{"formula": "V_O+NH defect near the interface of a-HfO2 on single-layer WS2", "case": "within non-crystalline HfO2, 1.1 Å from interface no. 1", "xc": "HISS", "remark": "one site in one model; the defect moves or rebonds away from this site; a lower structure may be missing; not checked against measurements", "binding energy (positive if bound) relative to a free NH radical (Fermi level at mid-gap of monolayer WS2) [eV]": 2.18, "binding energy (positive if bound) relative to a free NH radical (Fermi level at the CBM of monolayer WS2) [eV]": 4.33}
{"formula": "a regular Ge-Ge bond with added NH near the interface of nitrided GeO2 on Ge(001)", "case": "1.1 Å into the Ge from interface 2", "xc": "r2SCAN", "remark": "one site in one model; a lower structure may be missing; its rebonding leaves an atom further out short of a bond; not checked against measurements", "E_bind (>0 = bound) relative to free NH•, charge +2 before and after [eV]": 3.96}